At the r2SCAN level, an O atom (bonded to 1 In, 1 Ga and 1 Zn; 3.63 Å from the defect) at interstitial H (charge -1; as a hydroxyl; nearest metals Ga at 2.5 Å, Zn at 2.5 Å, In at 2.6 Å, In at 2.6 Å and Zn at 3.3 Å) in a-InGaZnO<sub>4</sub> (cooling rate 3 K/ps) (remark: not checked against measurements; a learned potential made the glass; it may ionize in a larger cell; metals trap two of the electrons, and in HSE06 such forms are almost never as stable as charge +1; without the cell's charged background, about 0.2 eV higher per unit of positive charge; with the core hole its sign may differ) shows an initial-state O 1s binding-energy shift (relative to its element's mean in the defect-free film) of -0.36 eV and an initial-state O 1s binding-energy shift (relative to the same atom without the defect) of -0.03 eV.